DFT results

compound	symmetry	system	method	remark	S at carrier concentration 1e+18 cm⁻³ and T = 300 K [uV/K]	S at carrier concentration 1e+19 cm⁻³ and T = 300 K [uV/K]	S at carrier concentration 1e+20 cm⁻³ and T = 300 K [uV/K]	S at carrier concentration 1e+21 cm⁻³ and T = 300 K [uV/K]
CsK2Ho(PO4)2	P-3m1	holes	r2SCAN with spin–orbit coupling	The holes are so heavy that they may hop rather than move in bands, which the calculation assumes	793	595	397	202
Hf1 Mg1 S6 Sc2	R3	n-type carriers	HSE06 with spin–orbit coupling	-	-631	-433	-242	-94
Ca1 Cu2 O4	Pmna	n-type carriers	HSE06 with spin–orbit coupling	-	-701	-503	-308	-127
CuInZrS3	Cmcm	holes	r2SCAN with spin–orbit coupling	The undoped crystal's own electrons and holes change the coefficient by 10 μV/K or more up to 10¹⁸ per cm³ at 600 K and up to 10¹⁹ at 900 K, and the second set's often at heavier doping and lower temperature too. Those values hang on the gap, and on giving electrons and holes the same relaxation time. r2SCAN usually makes a gap too narrow. HSE06 gives these bands a gap of 1.14 eV	486	294	125	39